formula, space group, method, result
Cs2CaPbH6, P4/mmm, HSE06 hybrid DFT, bandgap calculated with the HSE06 hybrid functional 0.63 eV
KNbSe2, P63/mmc, r2SCAN meta-GGA, magnetic moment per atom 0.00 μ_B/atom
SrMg4Sb2Te2, P-3m1, optB86b-vdW, V/N 28.5 A^3/atom
AgSeS, Pmn21, DFT (PBEsol), magnetic moment per atom 0.00 μ_B/atom